Ir self-diffusion along the coincidence interface of Ir(111) with bcc Ta(110), matched at 6:5 surface cells, rotated by 19.5°, Ta strained by 0.8% and -1.3%
functional: DFT-PBEsol
remark: the same calculation in r2SCAN missed its lab check; an idealized interface; metastable, as the host can rebuild around the defect; the defect probably lies lower away from the interface; may depend on the cell's width
migration energy of the Ir self-interstitial atom (SIA) in the [-101] direction: 4.42 eV
migration energy of the Ir self-interstitial atom (SIA) in the [1-21] direction: 4.42 eV